{"compound": "tetragonal TlCsSe", "space_group": "No. 129", "method": "HSE", "ΔEf [eV/atom]": -0.77}